DFT results

Q: What does DD-PBE0 on HSE06 geometries give for a lattice vacancy next to F at an interstitial site in diamond cubic Si (charge 0, spin 1/2, about Cs symmetry, nucleus: Si with 3 Si at 2.35 to 2.48 Å, 3.84 Å from the atom with the most spin, mean of 2 alike)?
A: The site spin magnetisation (Voronoi-cell integration) is 0.022 electrons.